| formula | system | theory | remark | result |
|---|---|---|---|---|
| COH* → CO* + H* on N/Ti-terminated TiN(100) | - | rev-vdW-DF2 | this method missed its lab check | E$_a$ from the adsorbed reactant 0.77 eV |
| K single atom on pristine 1H-phase MoS$_2$ monolayer, free-standing | - | HSE06+rVV10 on r2SCAN+rVV10 geometries | not checked against measurements | barrier to cross the sheet from its landing position 10.33 eV |
| GaN | Pb replacing Ga (PbGa), q = +1, n$_{def}$ = 1 × 10²⁰ cm⁻³, no scattering by free carriers | PBEsol (partly with r2SCAN force constants) + T-matrix and Boltzmann transport | the same calculation in r2SCAN missed its lab check on dopants that give free carriers; from a small supercell, whose images affect the defect strongly | average defect scattering rate of 1 THz phonons from mass contrast alone 0.22 ns⁻¹; average defect scattering rate of 1.5 THz phonons from mass contrast alone 1.5 ns⁻¹; average defect scattering rate of 2 THz phonons from mass contrast alone 7.4 ns⁻¹; average defect scattering rate of 3 THz phonons from mass contrast alone 150 ns⁻¹; average defect scattering rate of 4 THz phonons from mass contrast alone 56 ns⁻¹; average defect scattering rate of 6 THz phonons from mass contrast alone 33 ns⁻¹ |
| m-ZrO$_2$ | O-site vacancy (VO), charge -1, spin 1/2, on the O site with 4 Zr at a mean 2.21 Å, about C1 symmetry, nucleus: O with 3 Zr at 2.05 to 2.14 Å, 5.2 Å from the atom with the most spin | HSE06 hybrid DFT | - | N$_p$↑ − N$_p$↓ in the atom's PAW sphere 0.002 electrons |